DFT results

compound	space group	method	result
Zr3NbAl8	R3m	DFT-r2SCAN	shear modulus 100 GPa; Young's modulus 238 GPa; Poisson ratio 0.19; density 4.71 g/cm³; hydrostatic bulk modulus 128 GPa; universal anisotropy index 0.02
CaOsF6	R-3	DFT-r2SCAN	energy above hull 0.0 meV/atom; cohesive energy 4.69 eV/atom; density 4.68 g/cm³; formation energy with spin-orbit coupling -2.771 eV/atom
alpha-zirconium tungstate	-	r2SCAN shifted to the HSE06 gap	refractive index at long wavelengths 1.87; electronic permittivity 3.48; refractive index at 589 nm 1.91; Abbe number 29; onset of direct absorption at 1 per μm 5.27 eV; theoretical onset above band gap 0.07 eV
Ce2SnH2	I4/mmm	DFT-r2SCAN	resistivity times mean free path along worst axis 77.0 ×10⁻¹⁶ Ω m²
MgAgAu4Al2	R-3m	DFT-r2SCAN	electrons per atom (filled shells, Ag 4d) 9.8; band centre from the Fermi level (filled shells, Ag 4d) -5.05 eV; electrons per atom (filled shells, Au 5d) 9.7; band centre from the Fermi level (filled shells, Au 5d) -5.38 eV; electrons per atom (filled shells, Al 3p) 2.7; band centre from the Fermi level (filled shells, Al 3p) -4.16 eV
Zr4AuGaC2	P-6m2	DFT-r2SCAN	interband ε2 (0.5 eV) 45; interband ε2 (0.75 eV) 44; interband ε2 (1 eV) 35; interband ε2 (1.25 eV) 21; interband ε2 (1.5 eV) 18; interband ε2 (2 eV) 14
SrLaPt2	Amm2	DFT-r2SCAN	elastic constant (C11) 95.8 GPa; elastic constant (C12) 63.8 GPa; elastic constant (C13) 53.7 GPa; elastic constant (C22) 103 GPa; elastic constant (C23) 45.2 GPa; elastic constant (C33) 95.5 GPa
Y6Rh2C	P2_1/c	DFT-r2SCAN	mean Bader charge (Y) 1.33 e; mean Bader charge (Rh) -2.83 e; mean Bader charge (C) -2.33 e
LiEuCu2F8	I422	DFT-r2SCAN	magnetisation 0.65 T
C22H20F12HgN4P2	P-1	DFT-HSE06	theoretical band gap 4.8 eV
MgMn5Br12	C2/m	r2SCAN+U+rVV10	hole mass (along a) 1.6 m_e; hole mass (along b) 1.6 m_e
Pb6LaO7Br	Cmcm	r2SCAN+rVV10	bulk modulus 31 GPa